{"compound": "Ga7AlAs8", "space_group": "F-43m", "system": "Mo on Al's site, an ordered alloy", "method": "r²SCAN", "minimum Mo–As interatomic distance in charge state +1 [Å]": 2.48, "magnitude of the Mo displacement from its lattice site for defect charge +1 [Å]": 0.05, "minimum Mo–As interatomic distance in charge state -1 [Å]": 2.43, "magnitude of the Mo displacement from its lattice site for defect charge -1 [Å]": 0.01}